First-principles data

diamond cubic elemental silicon, Na_{i}-Au_{Si}, charge -1, spin 1/2, about C1 symmetry, nucleus: Si with 3 Si at 2.32 to 2.40 Å, 1 Au at 2.46 Å and 1 Na at 2.76 Å, 3.85 Å from the atom with the most spin by PBEsol on HSE06 geometries (remark: rough, as it's sensitive to the k-mesh; the isotropic part lacks core polarization) → ²⁹Si isotropic hyperfine coupling constant -25.7 MHz, anisotropic ²⁹Si hyperfine constant b (A∥ = a + 2b) -7.52 MHz
the reaction HCHO* → HCO* + H* on Ru(0001) precovered with 2.5 acac per nm², 1.59 nm² cell, acac: acetylacetonate by harmonic transition-state theory on rev-vdW-DF2 (remark: this method missed its lab check on clean surfaces' barriers; an adsorbed state may be short-lived) → log10(k_rev/s⁻¹) at 300 °C, per site at unit coverages 5.4